Simulation summary

Q: What does r2SCAN+rVV10 give for hexamethyldisiloxane adsorbed on α-cristobalite SiO2(101) with 4.9 single silanols per nm² (non-dissociative adsorption, θ = 0.61 nm⁻²) (remark: this method missed its lab check)?
A: The binding energy to the surface (negative if bound) is -0.86 eV.

Q: What does HSE06-D3//r2SCAN+rVV10 give for SiMe3Cl adsorbed on bare monoclinic HfO2(001) (non-dissociative adsorption, θ = 0.95 nm⁻²) (remark: not checked against measurements; the surface is metastable, as it has a lower form; at best metastable, as a reacted form is lower in r2SCAN+rVV10; a bond of the surface opens)?
A: The binding energy to the surface (negative if bound) is -1.56 eV.

Task: estimate the HSE06-D3//r2SCAN+rVV10 result for BuNH2 adsorbed on hydroxylated α-Al2O3(0001), with 15.3 bridging OH per nm² (non-dissociative adsorption, θ = 0.73 nm⁻²) (remark: not checked against measurements).
Answer: binding energy to the surface (negative if bound) -0.80 eV

Q: What does r2SCAN+rVV10//rev-vdW-DF2 give for the ring species CH₂CH₂CH₂CH₂CH₂CH₂ adsorbed on hexagonal-phase MoSi₂(10-11) with Si as the outermost layer (remark: the same calculation in rev-vdW-DF2 missed its lab check)?
A: The ΔE_ads (negative for stable adsorption) is -0.47 eV and the E_f (vs. CH₄(g), H₂(g)) is 3.87 eV.

Task: estimate the rev-vdW-DF2 result for (CH₃)₃CNH₂ coadsorbed with EtCp on Ru(0001) (EtCp preadsorbed at 1.9 nm⁻²) (1.59 nm² of surface per periodic cell) (remark: this method missed its lab check on clean surfaces).
Answer: ΔE_ads (negative for stable adsorption) -1.09 eV

Task: estimate the optB88-vdW//rev-vdW-DF2 result for H₂O on the Al-terminated (001) surface of θ-phase CuAl₂ (remark: the same calculation in rev-vdW-DF2 missed its lab check).
Answer: ΔE_ads (negative for stable adsorption) -0.60 eV

Task: estimate the RPBE result for O₂ on an otherwise clean Ir(111) surface (non-dissociative adsorption, θ = 0.98 nm⁻²) (remark: the same calculation in r2SCAN+rVV10 missed its lab check).
Answer: binding energy to the surface (negative if bound) -0.80 eV

Q: What does rev-vdW-DF2 give for H₂ adsorbed on Mo(110) with an O precoverage of 10.7 nm⁻² (1.12 nm² of surface per periodic cell) (remark: this method missed its lab check on clean surfaces; the layer has a lower arrangement that the search missed)?
A: The ΔE_ads (negative for stable adsorption) is -0.26 eV.

Task: estimate the optB88-vdW//rev-vdW-DF2 result for AlF2I adsorbed on Al/Rh-terminated RhAl(110) (remark: the same calculation in rev-vdW-DF2 missed its lab check; a pose with a barely broken bond is lower; some starts fell apart, so it may be short-lived).
Answer: ΔE_ads (negative for stable adsorption) -2.13 eV and E_f (vs. Al(s), HF(g), HI(g), H₂(g)) -5.82 eV

Task: estimate the r2SCAN+rVV10 result for SiMe3Cl adsorbed on TiN(111), with a full layer of O in the places of the next N, and H on one O in three (non-dissociative adsorption, θ = 1.08 nm⁻²) (remark: not checked against measurements; an idealized termination).
Answer: binding energy to the surface (negative if bound) -0.61 eV

Task: estimate the HSE06-D3//r2SCAN+rVV10 result for MgCp2 adsorbed on Si(100)-(2×1), with one OH and one H on each dimer, and every OH on the same side of the row (coverage 0.85 per nm², intact) (remark: not checked against measurements).
Answer: binding energy to the surface (negative if bound) -0.70 eV

Q: What does RPBE//rev-vdW-DF2 give for atomic I adsorbed on Si-terminated CoSi2(111) precovered with 16.1 Si per nm² (1.12 nm² of surface per periodic cell) (remark: the same calculation in rev-vdW-DF2 missed its lab check on clean surfaces)?
A: The ΔE_ads (negative for stable adsorption) is -2.06 eV and the change in adsorbate binding energy from the clean surface (positive = weakened, negative = strengthened) is -0.10 eV.